Computed values

In2NpCl3F3 in Amm2, No. 38 by DFT (r2SCAN) => effective mass of holes in the a direction 0.39 m0, m*h,b 0.89 m0, hole effective mass along the c axis 1.9 m0
Sr3CuNb2O9 in C2/m, No. 12 by r2SCAN shifted to the HSE06 gap => photon energy hν at the 1 per micron onset of direct absorption 4.21 eV, calculated optical absorption onset relative to Eg 0.29 eV, photon energy hν at the 10 per micron onset of direct absorption 4.73 eV, linear absorption coefficient (direct transitions, 589 nm) 0.00 per μm, photovoltaic efficiency limit of a 0.5 μm film from direct optical transitions 0.0 %
SrThBr6 in Pmma by r2SCAN+SOC => valence-band spin splitting 0.00 meV, linear-in-k valence-band spin-splitting parameter 0.00 eV Å, conduction-band spin splitting 0.00 meV, spin-splitting coefficient α for conduction electrons 0.00 eV Å
Cs2BeS2 in P21/c, No. 14 by r2SCAN+rVV10 => energy offset between the first and second valence bands 0.00 eV
ScPt2Zn in I4/mmm by DFT (r2SCAN) => spectral extent of optical hyperbolicity 0.30 eV, mean imaginary dielectric constant ε₂ due to interband transitions at wavelengths of 800 to 2500 nm 22
ordered HgTe0.5S0.5 in P-4m2, No. 115 by hybrid DFT (HSE06) => calculated Eg 0.00 eV
La4MgSn12 in Im-3m, No. 229, 119Sn Mössbauer parameters by DFT (r2SCAN) => mean IS (vs. CaSnO3 or SnO2) 2.39 mm/s
CuFeCr2O7 in P1, No. 1 by r2SCAN+U shifted to the HSE06 gap => refractive index at 589 nm for light polarized at 42° to b 3.04, n (λ = 589 nm, E at 39° to c) 3.52, refractive index at 589 nm for light polarized at 48° to b 3.83
LiRhS2 in P-3m1, No. 164 by DFT (r2SCAN) => Rh–S nearest-neighbor distance 2.39 Å, Li–S nearest-neighbor distance 2.63 Å
C3H9Li2NO7S in P-1 by r2SCAN+rVV10 => C44 13.1 GPa, C55 13.1 GPa, C66 11.1 GPa, C14 6.8 GPa, C15 1.8 GPa, C16 4.4 GPa
Ca7Pt2Au2 in Imm2 by DFT (r2SCAN) (remark: metallic, and in good metals electrons carry most of the heat) => Pugh's ductility index (B/G) 2.66, vl 3.36 km/s, transverse acoustic velocity 1.68 km/s, mean acoustic wave velocity 1.89 km/s, ΘD 187 K, minimum lattice thermal conductivity 0.41 W/(m K)
K2Se2 in P-62m by r2SCAN+rVV10 => enthalpy of formation -1.11 eV atom⁻¹
RhGe4P4 in P1 by DFT (r2SCAN) => unscreened plasma energy of the conduction electrons 3.10 eV, smallest eigenvalue of the unscreened plasma frequency tensor 2.63 eV, energy of the lowest plasmon mode 18.77 eV, solar absorptance of an opaque sample 60 %, visible light transmittance of a 10 nm film 34 %, spectral extent of optical hyperbolicity 0.00 eV
C18H9BBrF2N3 in P-1, No. 2 by r2SCAN+rVV10 => calculated Eg 1.62 eV
Hf2Rh5Pt in Pbam, No. 55 by DFT (r2SCAN) => spectral extent of optical hyperbolicity 0.00 eV, mean imaginary dielectric constant ε₂ due to interband transitions at wavelengths of 800 to 2500 nm 37
AgSn2SbTe4 in P2/m, No. 10 by r2SCAN+rVV10 => CIELAB lightness L* 83, color coordinate a* 5, CIELAB b* -2, CIELAB chroma C* 5